When AgGaSi₃H₂Cl₃ [P1̄, No. 2] (carriers: holes) is calculated with HSE06 (remark: or more), the HSE06 hole effective mass along the heaviest direction is 50 m₀.
When KZrAsSe [R3m, No. 160] is calculated with r2SCAN, the crystal density is 4.49 g/cc and the E_coh per atom is 4.31 eV/atom.